Simulation summary

CCSD(T)//ωB97X-D3(BJ) gives the gas-phase reaction WCl5 + HCOOH → W(HCOO)Cl4 + HCl (remark: the same calculation in ωB97M-V missed its lab check on transition metals' reaction enthalpies; strong spin-orbit coupling is left out) a reaction enthalpy at 298 K of -32.4 kJ/mol.

PBE0-D3(BJ) predicts that the gas-phase reaction IrCl(cod) + SiH4 → IrH(cod) + SiH3Cl (cod: 1,5-cyclooctadiene) (remark: not checked against measurements) has a reaction enthalpy at 298 K of 51.0 kJ/mol and a reaction entropy at 298 K and 1 bar of 16 J/(mol K).

RPBE//PBE0-D3(BJ) gives the gas-phase reaction WOCl2 → WCl2 + O (remark: not checked against measurements; a ground state's spin is unsure) a reaction enthalpy at 298 K of 747.7 kJ/mol.

r2SCAN-D4//ωB97X-D3(BJ) gives the gas-phase ligand exchange Ir(EtCp)(chd) + AlH3 → IrH(chd) + AlH2(EtCp) (chd: 1,3-cyclohexadiene) (remark: not checked against measurements) a reaction enthalpy at 298 K of 140.9 kJ/mol.